Compound; Symmetry; Case; Theory; Remark; Result; experiment
Mg6As2PBr3; R32; -; DFT (PBEsol); -; V/N 25.2 Å³/atom; -
WMo3Co4; P-6m2, No. 187; -; DFT (r2SCAN); doubtful; "density of states N(E) averaged over approximately EF ± 0.4 eV 1.038 states/eV per atom; largest atomic spin magnetic moment 1.421 μB"; -
IrCu2; P-3m1, No. 164; neutral V_Ir center, biaxially strained by -1.5% in the (0001) plane ({111} in cubic notation), cell of 27 atoms, copper-rich conditions; SevenNet-0 (machine-learned potential); -; defect formation energy 1.39 eV; -
ZnTe; -; -; DFT (PBE); -; computed band-gap energy 1.12 eV; band gap = 2.25 eV (sphalerite, at Γ)